Computed values

crystal & symmetry & case & functional & remark & result & experiment \\
\hline
(10$\bar{1}$0)-oriented wurtzite BP surface & No. 186 & film thickness 8.3 Å & HSE06@PBE & - & electron affinity 4.1 eV & - \\
TaMoGe2Si2 & - & (100) film, about 8 Å thick (on the ordered crystal's own axes), with Ti for the outermost Ge & WC & - & density of states within about 0.2 eV of the Fermi level 0.672 states/eV per atom & - \\
chalcopyrite NaPN2 & I-42d & - & LDA & doubtful: it includes the strain energy of another functional's geometry & formation energy -1.0 eV/atom & - \\
GeSe$_{2}$ & - & slab model of the (110) surface, around 7 angstroms thick, outermost selenium swapped out for sulfur & RPBE+D3 & - & work function 4.7 eV & - \\
Ni$_{2}$CoMn & No. 47 & - & LDA & not the ground state & density of states within about 0.2 eV of the Fermi level 1.123 states/eV per atom; spin polarisation near the Fermi level 4.29 %; largest spin moment on one atom 2.813 μB & - \\
ordered Sc$_{0.25}$In$_{0.75}$N & No. 221 & - & LDA & - & shear modulus (Hill average) 110.8 GPa; Young's modulus (Hill average) 278.1 GPa; energy of mixing from ScN and InN in the Fm-3m structure 66.25 meV/atom; Poisson's ratio (Hill average) 0.256; longitudinal speed of sound in a polycrystal 6.658 km/s; transverse speed of sound in a polycrystal 3.815 km/s & - \\
In2Ga2AlP5 & R3m & - & PET-OMat-S+D3(BJ) (machine-learned potential) & - & formation energy -0.3 eV/atom & - \\
Sb$_{3}$Ga$_{3}$Se$_{6}$TeS$_{2}$ & - & two-dimensional crystal & GGA-PBE & doubtful & electron affinity 4.4 eV & - \\
SeS & No. 123 & - & GGA-PBEsol & - & calculated band gap 0.0 eV & - \\
Al5P3Sb2 & R3m & - & GGA-PBE & - & lattice constant a 4.090 Å; lattice constant c 50.38 Å; density 3.217 g/cm³; mean distance to the nearest neighbour 2.444 Å; shortest distance between two atoms 2.384 Å & - \\
ordered LiTa$_{0.5}$Nb$_{0.5}$O$_{3}$ & No. 146 & - & r²SCAN & - & bulk modulus 125 GPa & - \\
GeBi$_{2}$Se$_{2}$Te$_{2}$ & No. 160 & two-dimensional crystal, 1 monolayer & rev-vdW-DF2 & doubtful & ionization potential 4.6 eV & - \\
Ni3In2Bi2 & C2/m & (001) surface, 10.2 Å film & GGA-PBEsol & - & mean distance to the nearest neighbour 2.569 Å; distance between the film's outermost nuclei 8.063 Å; shortest distance between two atoms 2.535 Å & - \\
(010)-oriented VNbO$_{5}$ surface & No. 8 & film thickness 9.2 Å & PBE+U & doubtful: it includes the strain energy of another functional's geometry & surface energy 0.6 J/m2 & - \\
Ga3P2As & Cmc21 & - & PET-MAD-S 1.6 (machine-learned potential) & - & volume 21 Å³/atom & - \\
β-LiPb & Pm-3m & (110) surface, 9.9 Å film & PET-OMat-S (machine-learned potential) & - & surface energy 0.4 J/m2 & - \\
SnSi5C6 & P3m1 & neutral Si vacancy (site 3 of 5), 36-atom cell & GGA-PBEsol & doubtful: the moment doesn't fit the electron count, so bands are partly filled on this k-mesh & net spin moment of the cell 1.201 μB; largest spin moment on one atom 0.244 μB & - \\
monoclinic Cr$_{5}$Te$_{8}$ & No. 12 & - & SevenNet-l3i5 (machine-learned potential) & - & volume 25 Å³/atom & - \\
(110)-oriented chalcopyrite InCuSe$_{2}$ surface & - & film thickness 6.1 Å & LDA & - & electron affinity 4.7 eV & InCuSe2 (chalcopyrite, I-42d): electron affinity 4.58 eV (300 K) \\
HfMoC & P3m1 & N substituting for C, 1 in 9 & RPBE & doubtful: it includes the strain energy of another functional's geometry & substitution energy -0.8 eV & - \\
hcp Li & P63/mmc & - & GGA-PBEsol & - & resistivity times mean free path, ρλ (along c) 9.406 10⁻¹⁶ Ω m² & - \\
(100)-oriented VScSi$_{2}$ surface & No. 31 & film thickness 7.2 Å & WC & - & work function 3.7 eV & - \\
ordered WS$_{0.5}$Se$_{0.5}$Te & No. 156 & arsenic-for-sulfur substitution, substituted fraction x = 1/4 & HSE & - & calculated gap between filled and empty levels 0.000 eV & - \\
InSe & No. 160 & - & PBE+D3 & doubtful: it includes the strain energy of another functional's geometry & formation energy -0.5 eV/atom & formation enthalpy -118 kJ/mol (rhombohedral, 298 K) \\
CoFeB$_{2}$ & No. 31 & aluminum-for-iron substitution, 25% Al doping & LDA & - & density of states within about 0.4 eV of the Fermi level 0.541 states/eV per atom; spin polarisation near the Fermi level -9.03 %; net spin moment of the cell 0.606 μB; largest spin moment on one atom 0.352 μB & - \\
(110)-oriented B2 CdCa surface & - & film thickness 8.0 Å & PET-OMat-S (machine-learned potential) & - & surface energy 0.5 J/m2 & - \\
rock salt LiCl & No. 225 & - & GGA-PBEsol & - & bulk modulus 35 GPa & bulk modulus 31.5 GPa (single crystal, 298 K, single-crystal elastic constants) \\
AlInGa4Sb6 & Cm & - & MACE-MPA-0+D3(BJ) (machine-learned potential) & - & volume 30 Å³/atom & - \\
β-PbO & - & two-dimensional crystal, 3 ML & LDA & - & hole mass (harmonic mean over directions) 2.523 m_e & - \\
AgIn2 & - & (101) film, about 9 Å thick, with Au for the outermost In & LDA & - & calculated band gap 0.0 eV & - \\
VNaKF$_{6}$ & No. 216 & tantalum-for-vanadium substitution, substituted fraction x = 1/4 & MS2 & doubtful: it includes the strain energy of another functional's geometry & substitution energy -2.6 eV & - \\
(111)-oriented CaF2-type NiSi$_{2}$ surface & - & film thickness 9.3 Å & GGA-PBEsol & - & work function 4.5 eV & NiSi2 (Fm-3m): work function 5.03 eV \\